{"compound": "Ga3AlNAs3", "space_group": "No. 6", "system": "(001)-plane biaxial strain: +1%", "method": "DFT (LDA)", "cell volume per atom [Å³/atom]": 19.0}
{"compound": "ordered CdCuSi0.5Ge0.5", "space_group": "No. 187", "method": "DFT-HSE06", "density of states within about 0.2 eV of the Fermi energy [states/eV per atom]": 0.316, "Hill shear modulus [GPa]": 23.25, "Young's modulus E in the Hill approximation [GPa]": 63.49, "elastic modulus C11 [GPa]": 154.6, "elastic modulus C12 [GPa]": 74.04, "elastic modulus C13 [GPa]": 48.53}
{"compound": "In2BiTe", "space_group": "No. 166", "method": "PET-OMat-S (machine-learned potential)", "heat of formation [eV per atom]": -0.11}
{"compound": "BaSr2Bi2", "space_group": "No. 164", "method": "AFQMC", "atomization energy per atom [eV per atom]": 3.114}
{"compound": "ordered Zn2Ga0.5Al0.5", "space_group": "No. 47", "method": "PET-OMat-S (machine-learned potential)", "Hill shear modulus [GPa]": 13.38, "Young's modulus E in the Hill approximation [GPa]": 37.40, "Poisson's ratio (Voigt–Reuss–Hill average)": 0.397, "longitudinal sound speed in the polycrystalline material [km s⁻¹]": 3.572, "transverse sound velocity vt of the polycrystalline aggregate [km s⁻¹]": 1.475, "Debye temperature from elastic constants [K]": 196.7}
{"compound": "Pb3SnTi2O9", "space_group": "P4mm", "method": "DFT-r2SCAN", "electron band mass [m₀]": 0.59}
{"compound": "In3GaTeS3", "space_group": "Pm", "system": "+1.5% biaxial strain in the (001) plane", "method": "DFT-r2SCAN", "calculated lowest direct band-gap energy E_dir [eV]": 1.675}
{"compound": "Ti2Mo2Pt", "space_group": "No. 139", "method": "PET-OMat-S (machine-learned potential)", "Hill shear modulus [GPa]": 80.08, "Young's modulus E in the Hill approximation [GPa]": 211.1, "elastic modulus C11 [GPa]": 296.9, "elastic modulus C12 [GPa]": 156.8, "elastic modulus C13 [GPa]": 132.2, "elastic modulus C33 [GPa]": 304.1}
{"compound": "RbTaOBr4", "space_group": "No. 5", "method": "rVV10", "bulk modulus B0 [GPa]": 21}
{"compound": "InGa4P3As2", "space_group": "Imm2", "method": "DFT-PBEsol", "cell volume per atom [Å³/atom]": 22.1}
{"compound": "Ca2Mn4PbGe3", "space_group": "No. 38", "system": "in the Ba2Mn4PbGe3 lattice", "method": "DFT-PBEsol", "DOS spin polarization near EF [%]": -16.15, "highest spin magnetic moment among all atomic sites [Bohr magnetons]": 2.481}
{"compound": "isoferroplatinum (FePt3)", "system": "+1.5% uniaxial deformation along [110]", "method": "DFT-PBEsol", "remark": "not the ground state; without LO-TO splitting", "top zone-centre optical mode [cm-1]": 193}
{"compound": "Sc3SnO", "space_group": "No. 221", "method": "DFT-r2SCAN", "density of states within about 0.4 eV of the Fermi energy [states/eV per atom]": 0.940}
{"compound": "orthorhombic Bi2SiO5", "space_group": "No. 36", "method": "EV93", "calculated lowest direct band-gap energy E_dir [eV]": 3.220}
{"compound": "Al3P2As", "space_group": "No. 119", "method": "DFT-PBEsol", "transverse sound velocity vt of the polycrystalline aggregate [km s⁻¹]": 3.925, "Debye temperature from elastic constants [K]": 469.9}
{"compound": "BePbSb2", "space_group": "No. 122", "system": "+2% (100) biaxial strain, out-of-plane dimension fixed", "method": "DFT-r2SCAN", "lowest Γ-point phonon frequency excluding acoustic modes (imaginary reported as negative) [cm-1]": 46.82}